* CdTe [F-43m], in compression along [110], other stresses relaxed: r2SCAN meta-GGA (remark: on a k-mesh that may miss the band edges) theoretical E$_{gap}$ (compressive strain = 10%) 0.58 eV
* SiC [F-43m], in shear on (001) along [100], other stresses relaxed: HSE06 on r2SCAN geometries (remark: on a coarse k-mesh that may miss the band edges) bandgap at the r2SCAN peak stress 0.00 eV
* GeTe [R3m, no. 160], polar rhombohedral structure, shear along [$\bar{1}$2$\bar{1}$0] on (10$\bar{1}$1), other stresses fully relaxed: HSE06 on r2SCAN geometries (remark: on a coarse k-mesh that may miss the band edges) bandgap at the r2SCAN peak stress 0.49 eV
* Ga$_{2}$O$_{3}$ [C2/m, no. 12], cleavage fracture along a (100) sheet of H_i defects, β-gallia type, setting with b < c < a and β = 104°, 1 H per 1×1 surface cell (5.64 per nm²), no net charge, cut where adjacent planes are 1.83 Å apart, O outermost on both sides: r2SCAN meta-GGA (remark: on a k-mesh that may miss the band edges) theoretical band gap at a rigid opening of 2.2 Å 0.00 eV